First-principles data

planar-constrained hexagonal h-AlN with 25% of the cations replaced by Mg and 12.5% by Ta (lattice-matched in plane to wurtzite (0001), biaxially strained by +2%, one SQS supercell (Al30Mg12Ta6N48)) was studied in r²SCAN+rVV10, where its effective number of nearest neighbors of N equals 4.1 and its average length of bonds to N equals 1.934 Å.
wurtzite-type Ga0.75Sc0.25N with yttrium substituted on 4.17% of the cation sites (cell and ions relaxed to zero stress, single Ga34Sc12Y2N48 SQS cell) was studied in r²SCAN+rVV10, where its effective number of nearest neighbors of N equals 3.9 and its average length of bonds to N equals 1.987 Å.
layered hexagonal (held flat) AlN with Zn on 4.17% of the cation sites and Ti on 4.17% of the cation sites (stress-free, one quasi-random Al44Zn2Ti2N48 cell) was studied in r²SCAN+rVV10, where its effective number of nearest neighbors of N equals 4.7 and its average length of bonds to N equals 1.951 Å.
Within r²SCAN+rVV10, wurtzite GaN with Mg on 12.5% of the cation sites and Si on 12.5% of the cation sites (stress-free, one quasi-random Ga36Mg6Si6N48 cell) is found to have an effective number of nearest neighbors of N of 3.7 and an average length of bonds to N of 1.914 Å.
gallium-doped Al0.67Sc0.33N, hexagonal BN-like polymorph with planarity enforced, 25% cation-site doping (cell and ions relaxed to zero stress, single Al20Sc16Ga12N48 SQS cell) was studied in r²SCAN+rVV10, where its effective number of nearest neighbors of N equals 4.4 and its average length of bonds to N equals 2.024 Å.
wurtzite GaN with Mg on 16.7% of the cation sites and Zr on 16.7% of the cation sites ((0001) film at -2% biaxial strain, one quasi-random Ga32Mg8Zr8N48 cell) was studied in r²SCAN+rVV10, where its effective number of nearest neighbors of N equals 3.9 and its average length of bonds to N equals 1.972 Å.
Within r²SCAN+rVV10, AlN (wurtzite), Sr content 12.5% and Zr content 12.5% of cation sites (cell and ions relaxed to zero stress, single Al36Sr6Zr6N48 SQS cell) is found to have an effective number of nearest neighbors of N of 3.5 and an average length of bonds to N of 1.931 Å.
zinc blende GaN with Mg on 25% of the cation sites and Zr on 25% of the cation sites (stress-free, one quasi-random Ga24Mg12Zr12N48 cell) was studied in r²SCAN+rVV10, where its effective number of nearest neighbors of N equals 3.9 and its average length of bonds to N equals 2.014 Å.
GaN (wurtzite), Zn content 12.5% and Mo content 4.17% of cation sites (cell and ions relaxed to zero stress, single Ga40Zn6Mo2N48 SQS cell) was studied in r²SCAN+rVV10, where its effective number of nearest neighbors of N equals 3.9 and its average length of bonds to N equals 1.947 Å.
Within r²SCAN+rVV10, layered hexagonal (held flat) Ga0.75Sc0.25N with Y on 12.5% of the cation sites (stress-free, one quasi-random Ga30Sc12Y6N48 cell) is found to have an effective number of nearest neighbors of N of 4.0 and an average length of bonds to N of 2.051 Å.
Within r²SCAN+rVV10, AlN (wurtzite), Zn content 8.33% and Zr content 8.33% of cation sites ((0001) film, εxx = εyy = +3%, single SQS cell (Al40Zn4Zr4N48)) is found to have an effective number of nearest neighbors of N of 3.9 and an average length of bonds to N of 1.940 Å.
Within r²SCAN+rVV10, yttrium-doped zinc blende Al0.83Sc0.17N, 16.7 at.% on the cation sublattice (cell and ions relaxed to zero stress, single Al32Sc8Y8N48 SQS cell) is found to have an effective number of nearest neighbors of N of 3.7 and an average length of bonds to N of 1.963 Å.
Within r²SCAN+rVV10, NaCl-type Ga0.75Sc0.25N with In substituting 8.33% of the cations (cell and ions relaxed to zero stress, single Ga32Sc12In4N48 SQS cell) is found to have an effective number of nearest neighbors of N of 5.9 and an average length of bonds to N of 2.156 Å.
planar-constrained hexagonal h-AlN with 4.17% of the cations replaced by Ca and 2.08% by V (cell and ions relaxed to zero stress, single Al45Ca2VN48 SQS cell) was studied in r²SCAN+rVV10, where its effective number of nearest neighbors of N equals 4.6 and its average length of bonds to N equals 1.953 Å.
wurtzite-type Al0.67Sc0.33N with boron substituted on 8.33% of the cation sites ((0001) film, εxx = εyy = +2%, single SQS cell (Al28Sc16B4N48)) was studied in r²SCAN+rVV10, where its effective number of nearest neighbors of N equals 3.2 and its average length of bonds to N equals 1.858 Å.
Within r²SCAN+rVV10, planar-constrained hexagonal h-AlN with 12.5% of the cations replaced by Mg and 12.5% by Hf (cell and ions relaxed to zero stress, single Al36Mg6Hf6N48 SQS cell) is found to have an effective number of nearest neighbors of N of 4.5 and an average length of bonds to N of 1.985 Å.
AlN (wurtzite), Zn content 8.33% and Si content 8.33% of cation sites ((0001) film, εxx = εyy = 0%, single SQS cell (Al40Zn4Si4N48)) was studied in r²SCAN+rVV10, where its effective number of nearest neighbors of N equals 3.9 and its average length of bonds to N equals 1.878 Å.
AlN (wurtzite), Li content 12.5% and Hf content 25% of cation sites (cell and ions relaxed to zero stress, single Al30Hf12Li6N48 SQS cell) was studied in r²SCAN+rVV10, where its effective number of nearest neighbors of N equals 3.8 and its average length of bonds to N equals 1.946 Å.
Within r²SCAN+rVV10, NaCl-type Al0.67Sc0.33N with B substituting 8.33% of the cations (cell and ions relaxed to zero stress, single Al28Sc16B4N48 SQS cell) is found to have an effective number of nearest neighbors of N of 4.5 and an average length of bonds to N of 1.953 Å.
Within r²SCAN+rVV10, layered hexagonal (held flat) Al0.67Sc0.33N with Ca on 4.17% of the cation sites and O on 4.17% of the anion sites (stress-free, one quasi-random Al30Sc16Ca2N46O2 cell) is found to have an effective number of nearest neighbors of N of 4.5, an average length of bonds to N of 2.018 Å, an effective number of nearest neighbors of O of 3.9 and an average length of bonds to O of 2.065 Å.
wurtzite-type Al0.67Sc0.33N with gallium substituted on 33.3% of the cation sites (cell and ions relaxed to zero stress, single Sc16Al16Ga16N48 SQS cell) was studied in r²SCAN+rVV10, where its effective number of nearest neighbors of N equals 3.8 and its average length of bonds to N equals 1.967 Å.
zinc blende Al0.75Sc0.25N with Lu on 8.33% of the cation sites (stress-free, one quasi-random Al32Sc12Lu4N48 cell) was studied in r²SCAN+rVV10, where its effective number of nearest neighbors of N equals 3.8 and its average length of bonds to N equals 1.954 Å.
Within r²SCAN+rVV10, GaN (wurtzite), Sr content 4.17% and Si content 4.17% of cation sites (cell and ions relaxed to zero stress, single Ga44Sr2Si2N48 SQS cell) is found to have an effective number of nearest neighbors of N of 3.8 and an average length of bonds to N of 1.937 Å.
gadolinium-doped Al0.67Sc0.33N, hexagonal BN-like polymorph with planarity enforced, 4.17% cation-site doping (cell and ions relaxed to zero stress, single Al30Sc16Gd2N48 SQS cell) was studied in r²SCAN+rVV10, where its effective number of nearest neighbors of N equals 4.4 and its average length of bonds to N equals 2.026 Å.
GaN (wurtzite), Sr content 12.5% and Ti content 12.5% of cation sites (cell and ions relaxed to zero stress, single Ga36Sr6Ti6N48 SQS cell) was studied in r²SCAN+rVV10, where its effective number of nearest neighbors of N equals 3.5 and its average length of bonds to N equals 1.957 Å.
Within r²SCAN+rVV10, rock-salt AlN co-doped with 8.33 at.% Mg and 8.33 at.% Zr (cation basis) (cell and ions relaxed to zero stress, single Al40Mg4Zr4N48 SQS cell) is found to have an effective number of nearest neighbors of N of 5.8 and an average length of bonds to N of 2.054 Å.
wurtzite Ga0.75Sc0.25N with Al on 33.3% of the cation sites (stress-free, one quasi-random Ga20Al16Sc12N48 cell) was studied in r²SCAN+rVV10, where its effective number of nearest neighbors of N equals 3.9 and its average length of bonds to N equals 1.956 Å.
t-Hf0.5Zr0.5O2 (P42/nmc) with 6.25% N on the anion sites and 3.12% compensating O vacancies (per O site) (cell and ions relaxed to zero stress, single Hf16Zr16O58N4 SQS cell) was studied in r²SCAN+rVV10, where its effective number of nearest neighbors of N equals 3.9 and its average length of bonds to N equals 2.171 Å.
Within r²SCAN+rVV10, AlN (wurtzite), Ca content 16.7% and Ti content 16.7% of cation sites ((0001) film, εxx = εyy = -3%, single SQS cell (Al32Ca8Ti8N48)) is found to have an effective number of nearest neighbors of N of 3.5 and an average length of bonds to N of 1.896 Å.
GaN (wurtzite), Ca content 12.5% and Hf content 12.5% of cation sites (cell and ions relaxed to zero stress, single Ga36Ca6Hf6N48 SQS cell) was studied in r²SCAN+rVV10, where its effective number of nearest neighbors of N equals 3.7 and its average length of bonds to N equals 1.980 Å.
Al0.75Sc0.25N in the sodium chloride structure with Mg occupying 6.25% of the cation positions and 2.08% of the N positions left vacant to balance the charge (cell and ions relaxed to zero stress, single Al33Sc12Mg3N47 SQS cell) was studied in r²SCAN+rVV10, where its effective number of nearest neighbors of N equals 5.7 and its average length of bonds to N equals 2.078 Å.
layered hexagonal (held flat) AlN with Mg on 25% of the cation sites and Si on 25% of the cation sites (stress-free, one quasi-random Al24Mg12Si12N48 cell) was studied in r²SCAN+rVV10, where its effective number of nearest neighbors of N equals 4.2 and its average length of bonds to N equals 1.919 Å.